| compound | symmetry | system | functional | remark | result |
|---|---|---|---|---|---|
| quartz (SiO₂) | P3₂21 | F_O-Mg_Si pair, in its lowest form at each charge | DD-r²SCAN | not checked against measurements | relaxation volume (charge -1, Fermi level at the valence band top) 17.8 Å³; relaxation volume (charge -1, Fermi level at the conduction band bottom) -2.9 Å³; slope of the formation energy with tensile biaxial strain in the (001) plane (charge -1, Fermi level at the valence band top) -91 meV/%; slope of the formation energy with tensile strain under uniaxial stress along [100] (charge -1, Fermi level at the valence band top, minimum over orientations) -60 meV/%; slope of the formation energy with tensile strain under uniaxial stress along [100] (charge -1, Fermi level at the valence band top, maximum over orientations) -1 meV/% |
| bixbyite In₂O₃ | Ia-3 | N_O-W_In pair, in its lowest form at each charge | DD-r²SCAN | the pair may not be bound; not checked against measurements | relaxation volume (charge +4, Fermi level at the valence band top) 8.0 Å³; relaxation volume (charge +4, Fermi level at the conduction band bottom) 30.8 Å³; slope of the formation energy with tensile biaxial strain in the (001) plane (charge +4, Fermi level at the valence band top, minimum over orientations) -137 meV/%; slope of the formation energy with tensile biaxial strain in the (001) plane (charge +4, Fermi level at the valence band top, maximum over orientations) -58 meV/%; slope of the formation energy with tensile strain under uniaxial stress along [110] (charge +4, Fermi level at the valence band top, minimum over orientations) -62 meV/%; slope of the formation energy with tensile strain under uniaxial stress along [110] (charge +4, Fermi level at the valence band top, maximum over orientations) 10 meV/% |
| hexagonal GeO₂ | - | Y_Ge-Vac_O pair, in its lowest form at each charge | DD-r²SCAN | not checked against measurements | relaxation volume (charge +1, Fermi level at the valence band top) -0.3 Å³; relaxation volume (charge +1, Fermi level at the conduction band bottom) 7.3 Å³; slope of the formation energy with tensile biaxial strain in the (001) plane (charge +1, Fermi level at the valence band top) 1 meV/%; slope of the formation energy with tensile strain under uniaxial stress along [100] (charge +1, Fermi level at the valence band top, minimum over orientations) -14 meV/%; slope of the formation energy with tensile strain under uniaxial stress along [100] (charge +1, Fermi level at the valence band top, maximum over orientations) 15 meV/% |
| CuAu-I ordered In₀.₅Ga₀.₅As | - | Sn_In-Zn_Ga pair, an ordered alloy, in its lowest form at each charge | r2SCAN meta-GGA | not checked against measurements | relaxation volume (charge 0) 0.0 Å³; slope of the formation energy with tensile biaxial strain in the (001) plane (charge 0) -14 meV/%; slope of the formation energy with tensile strain under uniaxial stress along [100] of the tetragonal cell (charge 0) -7 meV/% |
| wurtzite BeO | P6₃mc | F_O-Li_Be pair, in its lowest form at each charge | r2SCAN meta-GGA | the pair may not be bound; not checked against measurements | relaxation volume (charge -2, Fermi level at the valence band top) 14.7 Å³; relaxation volume (charge -2, Fermi level at the conduction band bottom) -1.1 Å³; slope of the formation energy with tensile biaxial strain in the (001) plane (charge -2, Fermi level at the valence band top) -377 meV/%; slope of the formation energy with tensile strain under uniaxial stress along [100] (charge -2, Fermi level at the valence band top, minimum over orientations) -165 meV/%; slope of the formation energy with tensile strain under uniaxial stress along [100] (charge -2, Fermi level at the valence band top, maximum over orientations) -99 meV/% |
| baddeleyite-type HfO₂ | - | Sc_Hf-Ta_Hf pair, in its lowest form at each charge | DD-r²SCAN | not checked against measurements | relaxation volume (charge +1, Fermi level at the valence band top) -3.7 Å³; relaxation volume (charge +1, Fermi level at the conduction band bottom) -2.5 Å³ |
| zinc-blende GaP | F-43m | Ni_Ga defect, in its lowest form at each charge | DD-r²SCAN | not checked against measurements | relaxation volume (charge -1, Fermi level at the valence band top) -4.7 Å³; relaxation volume (charge -1, Fermi level at the conduction band bottom) -1.8 Å³; slope of the formation energy with tensile biaxial strain in the (001) plane (charge -1, Fermi level at the valence band top) 30 meV/%; slope of the formation energy with tensile strain under uniaxial stress along [110] (charge -1, Fermi level at the valence band top, minimum over orientations) -1 meV/%; slope of the formation energy with tensile strain under uniaxial stress along [110] (charge -1, Fermi level at the valence band top, maximum over orientations) 30 meV/% |
| ZB GaAs | - | C_As-Liᵢ pair, in its lowest form at each charge | DD-r²SCAN | - | relaxation volume (charge 0) -19.0 Å³; slope of the formation energy with tensile biaxial strain in the (001) plane (charge 0) 102 meV/%; slope of the formation energy with tensile strain under uniaxial stress along [110] (charge 0, minimum over orientations) 47 meV/%; slope of the formation energy with tensile strain under uniaxial stress along [110] (charge 0, maximum over orientations) 53 meV/% |